Simulation summary

compound  case  functional  remark  result
amorphous Ga-Zn oxide (Ga:Zn = 5:1)  Ga atom (bonded to 5 O; 3.89 Å from the defect) at an O vacancy with one H 3.9 Å away (charge -1; as H on metal; the missing O was bonded to 2 Ga and 2 Zn; the metals nearest to the vacant site are Ga at 1.4 Å, Ga at 1.7 Å, Ga at 2.1 Å, Ga at 3.0 Å and Ga at 3.6 Å)  HSE06 on r2SCAN geometries  such values missed their lab check; a learned potential made the glass; metals trap two of the electrons  quadrupole coupling C_Q of ⁷¹Ga 14.0 MHz
In-Ga-O in the amorphous phase (In:Ga at. ratio 1:5)  Ga atom (bonded to 4 O at 1.83 to 1.89 Å), defect-free, melt-quenched sample 8  r²SCAN  such values missed their lab check; a learned potential made the glass  quadrupole coupling C_Q of ⁷¹Ga 29.1 MHz; field-gradient asymmetry η 0.49
In-Ga-O in the amorphous phase (In:Ga at. ratio 1:2)  Ga atom (bonded to 4 O; to 5 O without the defect; 3.11 Å from the defect) at interstitial H (charge -1; as a hydroxyl; nearest metals Ga at 2.4 Å, In at 2.6 Å, Ga at 2.7 Å, Ga at 2.8 Å and Ga at 3.1 Å)  r²SCAN  such values missed their lab check; a learned potential made the glass; metals trap two of the electrons, and in HSE06 such forms are almost never as stable as charge +1; includes a lasting rearrangement of the glass  quadrupole coupling C_Q of ⁷¹Ga 15.5 MHz; field-gradient asymmetry η 0.18
amorphous Ga-Zn oxide (Ga:Zn = 2:1)  Ga atom (bonded to 4 O at 1.80 to 1.88 Å), defect-free, quenched sample 5  HSE06 on r2SCAN geometries  such values missed their lab check; a learned potential made the glass  quadrupole coupling C_Q of ⁷¹Ga -17.7 MHz
amorphous phase of In-Ga-Zn-O with 1:2:1 cation stoichiometry  Ga atom (bonded to 5 O at 1.87 to 2.01 Å), defect-free, melt-quenched sample 7  r²SCAN  such values missed their lab check; a learned potential made the glass  quadrupole coupling C_Q of ⁷¹Ga -23.6 MHz; field-gradient asymmetry η 0.47
amorphous phase of In-Ga-Zn-O with 1:4:1 cation stoichiometry  Ga atom (bonded to 4 O at 1.84 to 1.88 Å), defect-free, melt-quenched sample 6  r²SCAN  such values missed their lab check; a learned potential made the glass  quadrupole coupling C_Q of ⁷¹Ga -8.8 MHz; field-gradient asymmetry η 0.34
Ga2O3 with an amorphous structure  Ga atom (bonded to 5 O at 1.88 to 2.00 Å), defect-free, melt-quenched sample 6  r²SCAN  such values missed their lab check; a learned potential made the glass  quadrupole coupling C_Q of ⁷¹Ga 7.5 MHz; field-gradient asymmetry η 0.63
Ga-Zn-O in the amorphous phase (Ga:Zn at. ratio 1:1)  Ga atom (bonded to 4 O at 1.82 to 1.89 Å), defect-free, melt-quenched sample 5  HSE06 on r2SCAN geometries  such values missed their lab check; a learned potential made the glass  quadrupole coupling C_Q of ⁷¹Ga 14.9 MHz